Simulation summary

Si(111), with one H on each top Si atom, O atom (bonded to Ru; one of 2 alike) of intact adsorbed RuO4, coverage 0.87 per nm² | r²SCAN ΔSCF on r²SCAN+rVV10 geometries (remark: not checked against measurements; at best metastable, as a reacted form is lower; a bond of the surface opens) | initial-state part of the O 1s shift (relative to O bonded to Ru in gaseous RuO4): -1.05 eV
(001)Si/SiO2 structure, O atom (bonded to 2 Si at 1.63 Å with an angle of 128°; 3.4 Å from the defect's centre; 4.7 Å into the amorphous SiO2 from the interface) at a Si dangling bond (backed by three O) (charge 0; spin moment 1 μB; 3.1 Å into the amorphous SiO2 from the interface) in a stack | PBEsol ΔSCF on HSE06 geometries (remark: atoms' shifts narrowly missed their lab check; one small model of the interface) | initial-state part of the O 1s shift (relative to the same atom without the defect): 0.01 eV | final-state (screening) part of the O 1s shift (relative to the same atom without the defect): -0.01 eV
bare (0001)-oriented slab of hexagonal La2O3, surface O atom (bonded to La, and to Mo of the adsorbate; 1.8 Å above the adsorbate-free surface's top heavy atom) beside the adsorbed product of the step MoO2Cl2 → MoO2Cl* + Cl*, coverage 0.83 per nm² | r²SCAN ΔSCF on r²SCAN+rVV10 geometries (remark: its lab check passed, but had no case like this; the substrate's O line converged slowly; the product may have lower forms) | initial-state part of the O 1s shift (relative to the substrate's own line): 1.06 eV
o-Hf0.5Zr0.5O2(100) on a-SiO2, O atom (bonded to 2 Zr at 2.01 to 2.20 Å and 1 Hf at 2.11 Å; 3.0 Å from the defect's centre; 1.8 Å into the orthorhombic Hf0.5Zr0.5O2 from the interface) at an O vacancy (charge -1; spin moment 1 μB; 0.3 Å into the orthorhombic Hf0.5Zr0.5O2 from the interface) in a stack | PBEsol ΔSCF on HSE06 geometries (remark: atoms' shifts narrowly missed their lab check; one small model of the interface; the alloy is an ordered stand-in) | initial-state part of the O 1s shift (relative to the mean line inside the orthorhombic Hf0.5Zr0.5O2 without the defect): -0.22 eV | final-state (screening) part of the O 1s shift (relative to the mean line inside the orthorhombic Hf0.5Zr0.5O2 without the defect): -0.02 eV
dried amorphous SiO2 substrate with exposed, strained silicon sites and 1.4 × 10¹⁴ free OH groups per cm², O atom (bonded to C, and to Si of the surface) of intact adsorbed HCOOH, coverage 0.69 per nm² | r²SCAN ΔSCF on r²SCAN+rVV10 geometries (remark: not checked against measurements; one small patch, and a learned potential made the glass; the surface is metastable, as it has a lower form; at best metastable, as a reacted form is lower) | initial-state part of the O 1s shift (relative to O bonded to C in gaseous HCOOH): 3.38 eV
OH-terminated amorphous Al2O3 (7.2 OH nm⁻²), O atom (bonded to C, and to Al of the surface) of intact adsorbed MeCHO, coverage 0.90 per nm² | r²SCAN ΔSCF on r²SCAN+rVV10 geometries (remark: not checked against measurements; one small patch, and a learned potential made the glass; the surface is metastable, as it has a lower form; at best metastable, as a reacted form is lower) | initial-state part of the O 1s shift (relative to O bonded to C in gaseous MeCHO): 1.82 eV
amorphous Si3N4 with NH2 and NH surface densities of 4.3 and 4.3 nm⁻², respectively, O atom (in C2F3O2; bonded to C) of reacted CF3COOH (split into C2F3O2 (on Si) and H (on N)), coverage 0.86 per nm² | r²SCAN ΔSCF on r²SCAN+rVV10 geometries (remark: not checked against measurements; one small patch, and a learned potential made the glass; the surface is metastable, as it has a lower form; other products may be lower) | initial-state part of the O 1s shift (relative to O bonded to C in gaseous CF3COOH): -0.89 eV
HfO2-on-SiO2 dielectric stack on the (110) surface of silicon, O atom (bonded to 2 Si at 1.64 Å with an angle of 129°; 3.0 Å from the defect's centre; 1.5 Å into the amorphous SiO2 from the Si/SiO2 interface at the channel's upper face) at a Si dangling bond (backed by three Si, a centre of the Pb family) (charge 0; spin moment 1 μB; 0.9 Å into the Si from the Si/SiO2 interface at the channel's upper face) in a stack | PBEsol ΔSCF on HSE06 geometries (remark: atoms' shifts narrowly missed their lab check; one small model of the interface) | initial-state part of the O 1s shift (relative to the mean line inside the amorphous SiO2 on the channel's upper face without the defect): -0.08 eV | final-state (screening) part of the O 1s shift (relative to the mean line inside the amorphous SiO2 on the channel's upper face without the defect): -0.39 eV